Zn4Cu2La2SiGe (space group #25), 1/1 superlattice | r²SCAN | avg. distance from Ge to its 5 NNs: 2.518 angstrom
PtPdZrSiGe (space group #21), 2/2 superlattice | r²SCAN | avg. distance from Ge to its 5 NNs: 2.445 angstrom